unsupported 6-cation-layer Hf0.5Zr0.5O2 (110) slab cleaved from the tetragonal P42/nmc phase, indexed on a 3.6 × 3.6 × 5.2 Å cell, Hf and Zr in alternate planes, 1×2 cell, bare, held to its symmetry
functional: HSE06 on r2SCAN+rVV10 geometries
remark: not checked against measurements; keeps its phase only while its symmetry is held; the k-mesh can miss a band edge
mean IE of the two faces: 8.83 eV
electron affinity χ (two-surface average): 3.60 eV
theoretical energy gap (counting any surface states): 5.23 eV

α-Al2O3 in #167, defect pair of a native oxygen interstitial and a native oxygen interstitial, charge +1, spin 1/2, about C1 symmetry, nucleus: Al with 6 O at 1.77 to 1.98 Å, 1.77 Å from the atom with the most spin
functional: HSE
e²qQ/h of ²⁷Al: -12.1 MHz
electric field gradient asymmetry parameter: 0.26
Voronoi spin population of the atom: -0.005 electrons
atomic s spin population ρs (PAW sphere): -0.002 electrons
atomic p spin population ρp (PAW sphere): -0.004 electrons

hydroxylated bixbyite In2O3(111) surface with 3.4 bridging OH/nm², band of the O-H stretch of OH bonded to two In (one mode per cell) at the reacting site before the step O-H* + SiMe3(NMe2) → O-SiMe3* + HNMe2, simulation cell of 1.8 nm²
functional: r2SCAN+rVV10
mean length of the bonds involved in the stretch: 0.962 Å
Cartesian interatomic force constant along the bond: 50.1 eV/Å²

β-Si3N4, rhenium atom occupying a silicon lattice site, net magnetization 1 μB (q = +2), 2 μB (q = +1)
functional: DD-r2SCAN
remark: such barriers missed their lab check, and real ones can be far lower
hole capture barrier Eb (classical, CCD, initial charge state q = +1): 0.04 eV
nonradiative hole capture barrier in the Marcus approximation, charge state +1 before capture: 0.03 eV

the gas-phase dissociative ionization e⁻ + GaH(NMe2) → GaH⁺ + NMe2 + 2 e⁻
functional: ωB97M-V//ωB97X-D3(BJ)
remark: not checked against measurements
0 K thermochemical threshold energy: 9.99 eV

porous organosilicate glass (SiCOH) with two methyl groups to three Si (modelled as Si27C18O45H54), one HF molecule, at one cell's bottleneck, centred 2.56 Å from the nearest atom of the undisturbed glass, closest contact H to H 1.92 Å
functional: r2SCAN on r2SCAN+rVV10 geometries
remark: not checked against measurements; the glass is a bond-switching model; a lower path may be missing
permeation barrier (highest point on the lowest-barrier path through the glass, relative to the free gas): -0.12 eV
percolation barrier for diffusion through the glass, measured from the deepest site: 0.35 eV

gas-phase reaction W(PF3)5 → W(PF3)4 + PF3
functional: PBE0-D3(BJ)
remark: this method missed its lab check
enthalpy of bond dissociation at 298 K: 198.6 kJ mol⁻¹
reaction entropy change at 298 K, 1 bar: 156 J/(mol K)

low-density amorphous InGaZnO4 (4.75 g/cm³) with one O atom replaced by F, parent site O, CN = 3: Ga 1.81 Å, In 2.05 Å, In 2.21 Å, Fermi level: CBM, references: ½F2, ½O2
functional: r²SCAN
remark: a learned potential made the glass; not checked against measurements; one site in one model; may include the glass's own relaxation
formation energy in charge state +1: -0.44 eV
formation energy in charge state -1: 0.40 eV

clean Mo(110), C atom (bonded to 3 H and C; one of 2 alike) of intact adsorbed SiMe3(NEt2), adsorbate coverage of 0.89 per nm²
functional: r2SCAN ΔSCF on r2SCAN+rVV10 geometries
remark: not checked against measurements
initial-state part of the C 1s shift (relative to C bonded to 3 H and C in gaseous SiMe3(NEt2), after adding the adsorbate-free surface's work function): 1.78 eV

oxidative-addition channel of the gas-phase Ir(acac)(CO) + CH4 reaction leading to IrH(acac)(CH3)(CO), acac: acetylacetonate
functional: transition-state theory with Eckart tunneling on PBE0-D3(BJ)//ωB97X-D3(BJ)
remark: the same calculation in ωB97M-V missed its lab check on rates; in ωB97M-V at 300 °C it's limited by collisions, so only an upper bound; overstated, as the saddle lies below the reactants; may be far slower at low pressure
base-10 logarithm of the limiting high-pressure rate constant k∞ in cm³ molecule⁻¹ s⁻¹ at 100 °C: -9.2
base-10 logarithm of the limiting high-pressure rate constant k∞ in cm³ molecule⁻¹ s⁻¹ at 200 °C: -9.2
base-10 logarithm of the limiting high-pressure rate constant k∞ in cm³ molecule⁻¹ s⁻¹ at 300 °C: -9.2
base-10 logarithm of the limiting high-pressure rate constant k∞ in cm³ molecule⁻¹ s⁻¹ at 400 °C: -9.1

the reaction Ru(C2H5)Cl(CO)3* + H* → RuCl(CO)3* + C2H6* on Ru(0001)
functional: harmonic transition-state theory on optB88-vdW//rev-vdW-DF2
remark: the same calculation in rev-vdW-DF2 missed its lab check on barriers; a ligand is bound by another atom than usual
200 °C forward rate constant per site at unit coverages, log10(k/s⁻¹): 0.7
300 °C forward rate constant per site at unit coverages, log10(k/s⁻¹): 2.9
400 °C forward rate constant per site at unit coverages, log10(k/s⁻¹): 4.4

Ir5/Cu(111), before reaction with the surface
functional: GGA-PBEsol
remark: the same calculation in r2SCAN+rVV10 missed its lab check; a larger cell may hold a lower, longer shape
energy of the heaped or upright form less the flat-lying form: 0.69 eV